r²SCAN gives Zr₂RhAu₆ (No. 12) a colour CIELAB (L*) of 77, a colour CIELAB (a*) of -1, a colour CIELAB (b*) of 3 and a colour CIELAB (C*) of 3.

r2SCAN+rVV10 gives Rb₂Na₂SeS (No. 99) a mean Bader charge (Rb) of 0.77 e, a mean Bader charge (Na) of 0.82 e, a mean Bader charge (Se) of -1.57 e and a mean Bader charge (S) of -1.60 e.

r²SCAN gives VMoRu (No. 129) a volume of 14.2 Å³/atom.

r²SCAN gives Y₃Sc₇Rh₄ (No. 12) a states at the Fermi level of 0.78 per eV per atom.

r²SCAN gives NbO2 (P21/c) an elastic constant (C11) of 368 GPa, an elastic constant (C12) of 136 GPa, an elastic constant (C13) of 173 GPa, an elastic constant (C22) of 360 GPa, an elastic constant (C23) of 186 GPa and an elastic constant (C33) of 364 GPa.

HSE06 gives Fr₄HgBi₂ (No. 166) a calculated least direct gap of 0.88 eV, a calculated band gap with spin-orbit coupling of 0.36 eV and a calculated least direct gap with spin-orbit coupling of 0.36 eV.

r2SCAN+rVV10 predicts that KNpGeBr6 (P-31c) has a magnetisation of 0.15 T.

r2SCAN + spin-orbit coupling predicts that CoZn (No. 129) has a spin magnetisation of 0.84 T.

r²SCAN predicts that BaTiGeO₅ (No. 15) has a hole mass (at 6° from the normal to the bc plane) of 2.4 m_e, a hole mass (at 6° from c) of 4.5 m_e and a hole mass (along b) of 9.8 m_e.

r2SCAN+rVV10 predicts that CsAgPaTe₄ (No. 11) has a formation energy of -0.83 eV/atom.

r²SCAN predicts that Pd₄In₃Ga (No. 123) has a formation energy of -0.56 eV/atom.

r²SCAN gives LaScAu (No. 129) a nearest neighbours (Sc–Au) of 2.78 Å and a nearest neighbours (La–Au) of 2.95 Å.

r²SCAN predicts that Ta3Mo2Pd (P4/mmm) has a formation energy of -0.20 eV/atom.

r2SCAN+rVV10 predicts that HfTiTe3 (P21/m) has a formation energy of -0.89 eV/atom.

r²SCAN gives BaCa₂MoN₄ (No. 61) a shear modulus of 39.5 GPa, a Young's modulus of 100 GPa, a Poisson ratio of 0.27, a density of 4.43 g/cm³, a hydrostatic bulk modulus of 73.4 GPa and a universal anisotropy index of 0.37.

r²SCAN predicts that Pd₃Ag₂Au₆ (No. 12) has an electrons per atom (filled shells, Pd 4d) of 9.5, a band centre from the Fermi level (filled shells, Pd 4d) of -2.15 eV, an electrons per atom (filled shells, Ag 4d) of 9.9, a band centre from the Fermi level (filled shells, Ag 4d) of -4.42 eV, an electrons per atom (filled shells, Au 5d) of 9.8 and a band centre from the Fermi level (filled shells, Au 5d) of -4.16 eV.

r²SCAN predicts that BaAu2Al (P63/mmc) has an electrons per atom (filled shells, Ba 5p) of 6.0, a band centre from the Fermi level (filled shells, Ba 5p) of -14.01 eV, an electrons per atom (filled shells, Au 5d) of 9.7, a band centre from the Fermi level (filled shells, Au 5d) of -4.96 eV, an electrons per atom (filled shells, Al 3p) of 2.7 and a band centre from the Fermi level (filled shells, Al 3p) of -3.00 eV.

r2SCAN+rVV10 predicts that Ba₂Sc₂Si₂O (No. 139) has an absorption of a small sphere in water (400 to 700 nm) of 15 μm²/μm³ and an absorption of a small sphere in water (700 to 1350 nm) of 5.2 μm²/μm³.

r2SCAN shifted to the HSE06 gap gives perovskite gadolinium indate a refractive index at 589 nm (along a) of 2.09, a refractive index at 589 nm (along b) of 2.05 and a refractive index at 589 nm (along c) of 2.09.

r²SCAN gives Zr3N4 (R-3m) an electron mass (in the ab plane) of 0.78 m_e and an electron mass (along c) of 0.91 m_e.

r²SCAN predicts that Hf4Ir3Zn (I4/mmm) has a plasma frequency of 3.72 eV, a rms Fermi velocity of 4.66 ×10⁵ m/s, a resistivity times mean free path of 17.5 ×10⁻¹⁶ Ω m², a lowest plasma frequency of 3.53 eV, a highest plasma frequency of 4.07 eV and a resistivity times mean free path along best axis of 14.1 ×10⁻¹⁶ Ω m².

r²SCAN gives Y₄Au₂Zn (No. 166) a mean Bader basin volume (Y) of 18.2 Å³, a mean Bader basin volume (Au) of 40.2 Å³ and a mean Bader basin volume (Zn) of 24.5 Å³.

r²SCAN predicts that ErCo4B (P6/mmm) has a bulk modulus of 172 GPa.

r2SCAN+rVV10 predicts that C₁₈H₁₄O₄S₃ (No. 4) has an energy above hull of 277 meV/atom, a cohesive energy of 5.03 eV/atom and a density of 1.61 g/cm³.